Compound & Space group & Case & Functional & Remark & Work function [eV] & expt. \\
\hline
IrO2 & P42/mnm & (100) surface, 6.7 Å film & GGA-PBE & - & 6.27 & - \\
L11 NiCu(10-10) surface & - & 4.3 Å film & GGA-PBEsol & - & 4.94 & - \\
WSe2 & - & neutral W-on-Se antisite in a sheet, 36-atom cell & GGA-PBE & doubtful & 4.19 & - \\
HfZr2N3(010) surface & Pmmn, no. 59 & 6.9 Å film & GGA-PBE & - & 2.19 & - \\
CoFe(100) surface & Cmmm, no. 65 & 6.9 Å film & WC & - & 3.47 & - \\
ScZrGa2 & Pmmm & (110) surface, 7.2 Å film & GGA-PBEsol & - & 4.06 & - \\
half-Heusler HfNiSn & F-43m & (110) surface, 6.5 Å film & PW91 & - & 4.06 & - \\
TiNbSi4(010) surface & Amm2, no. 38 & 7.1 Å film & GGA-PBE & - & 4.56 & - \\
ordered W0.5Mo0.5Si2(110) surface & Cmme, no. 67 & 7.8 Å film & rSCAN & - & 4.93 & - \\
GeBiSbSe4 & R3m, no. 160 & 2D form, 2 layers & DFT-LDA & doubtful & 5.84 & - \\
Fe2Co5(100) surface & C2/m, no. 12 & 7.9 Å film & DFT-LDA & - & 4.14 & - \\
Ti2NBr(11-20) surface & P-6m2, no. 187 & 9.3 Å film & GGA-PBE & - & 3.76 & - \\
B1 hafnium(III) nitride(001) surface & - & 13.6 Å film & r2SCAN+D3(BJ)-ATM & - & 2.12 & HfN (Fm-3m): work function = 3.7 eV \\
CuAl3(111) surface & Pm-3m, no. 221 & 9.1 Å film & GGA-PBE & - & 4.06 & - \\
TaSiC2(11-20) surface & R3m, no. 160 & 9.6 Å film & GGA-PBE & - & 4.00 & - \\
Mn (elemental manganese) & Fm-3m, no. 225 & (110) surface plane, 16.1 Å film & GGA-PBE & doubtful & 4.33 & Mn (I-43m): work function = 4.1 eV (photoelectric) \\